r²SCAN gives ErNi3Al9 (R32) (remark: 4f levels left out) a theoretical electronic band gap of 0.0 eV.

r²SCAN+rVV10 predicts that Rh<sub>3</sub>Si<sub>2</sub>Te<sub>4</sub> (P2<sub>1</sub>/c) has a total magnetic moment per atom of 0.0 μB/atom.

r²SCAN predicts that Lu6Ge4O17 (P2/c) has a mass per unit volume of 7.31 g/cc, an energy above the convex hull of competing phases of 14 meV atom⁻¹ and a cohesive energy of 6.34 eV per atom.

r²SCAN+rVV10, averaged at 300 K gives Hg<sub>2</sub>BeF<sub>6</sub> (C2/c) a ⟨m<sub>h</sub>*⟩ of 7.95 mₑ.

PBEsol gives Cu: the Cu(111) surface with 1 O and 1 Si added, structure bc8a09 a relative energy (starting structure = 0) of -0.04 eV.

r²SCAN, with faces that a learned potential relaxed and DFT didn't gives Ni<sub>2</sub>GeTe (P3m1) (face: (0 0 1)) a nanoparticle formation energy ΔE<sub>f</sub> at a size of 5 nm, using slab models relaxed only with a machine-learned interatomic potential of 0.046 eV per atom.

r²SCAN gives PtBeSi (Pnma) a mass per unit volume of 10.21 g/cc, a cohesive energy of 5.08 eV per atom and a DOS at E<sub>F</sub> of 0.236 per eV per atom.

r²SCAN+rVV10 gives PbSn2S6 (P-31m) an average volume per atom of 24 Å^3/atom.

r²SCAN predicts that a 4H-SiC crystal grown in hydrogen (10^−1 bar, 2200 °C, anion share 0.9) with B incorporated at 10^20.5 cm⁻³ (remark: hydrogen from H2 or its compound with the anion, whichever gives it the lower chemical potential) has a log10 of the p-type carrier density in 1/cm³ of 20.36, an acceptor transition level relative to the VBM of 0.165 eV and a μ − μ<sub>sat</sub> of 0.579 eV.

r²SCAN predicts that the (001) facet of MgAu<sub>9</sub> (P2/m) has a work function of 5.1 eV.

r²SCAN gives ZrS (P4/nmm) a formation energy of -1.7 eV per atom.

r²SCAN gives potassium pentafluorobismuthate(III) (Cmcm) an ε<sub>elec</sub> from r2SCAN of 2.30.